First-principles data

The zinc self-interstitial (Zn_i) in spinel zinc gallium oxide (Fd-3m) (in the growth limit that most favours this defect) was studied in r2SCAN with HSE06 band edges (remark: further charges may be stable), where its defect formation enthalpy with the Fermi energy at midgap equals 1.21 eV.
A vanadium atom occupying an yttrium lattice site in O10Si3SrY2 (P-1) (2i, frac. coords. 0.34 0.24 0.69, growth conditions minimizing the defect's E_form) was studied in r2SCAN with HSE06 band edges, where its defect formation enthalpy with the Fermi energy at midgap equals 0.40 eV.
A silicon atom occupying an antimony lattice site (SiSb) in Ag3S2SbSe2 (C2) was studied in HSE06, where its trap level Et − Ev (−1/0) equals 0.23 eV and its trap depth Ec − Et (−1/0) equals 0.85 eV.
BaSrRu2Si2 (P4mm) was studied in r2SCAN+rVV10, where its Ba 5d PDOS at EF (states/eV/Ba atom) equals 0.47, its Sr 4d PDOS at EF (states/eV/Sr atom) equals 0.34, its Ru 4d PDOS at EF (states/eV/Ru atom) equals 0.43 and its Si 3p PDOS at EF (states/eV/Si atom) equals 0.28.
Within r²SCAN, La2Pt3AuSb4 (P-4m2) is found to have a zz component of the Au electric-field-gradient tensor in its principal axis system of -12.6 ×10²¹ V/m² and a ηQ(Au) of 0.00.
Within r2SCAN+rVV10, BiCa5P2 (I4/mcm) is found to have a m*_DOS (electrons) of 0.61 m₀, an electron effective density of states (Nc) at 300 K of 1.2e+19 cm⁻³, an energy offset of the next same-spin conduction band of 0.29 eV, a hole effective mass of 1.5 m₀, a mdh* of 1.9 m₀ and a 300 K effective density of valence-band states NV of 6.7e+19 cm⁻³.
AuBHf (Cmcm) was studied in r²SCAN, where its magnitude of e²qQ/h at the Au site equals 129 MHz, its highest Au NQR frequency equals 65.9 MHz and its ηQ(B) equals 0.18.
Within r2SCAN with HSE06 band edges, a carbon atom occupying an oxygen lattice site (CO) in Mo4O15Y2 (P21/c) (4e site at (0.26, 0.64, 0.38), most favorable growth conditions for the defect) (remark: further charges may be stable) is found to have an E_form at the VBM (q = +3) of -1.76 eV.
Substitutional germanium (GeP) in black elemental phosphorus was studied in HSE06, where its trap depth Ec − Et (−1/0) equals 0.51 eV.
Within r²SCAN, Ba5F2N4Ta (Amm2) is found to have a splitting between the top valence band and the next same-spin band of 1.44 eV.
Within r2SCAN with HSE06 band edges, O vacancy in Ca4NiO6 (R-3c) is found to have an emission linewidth at 300 K for hole capture by the 0 charge state of 0.53 eV.
a CdSnP2(101)/AgGaSe2(101) stack was studied in r2SCAN+rVV10 (remark: this method missed its lab check), where its valence band offset ΔEv (positive if lower in AgGaSe2) equals 0.07 eV and its conduction band offset ΔEc (positive if lower in AgGaSe2) equals 0.08 eV.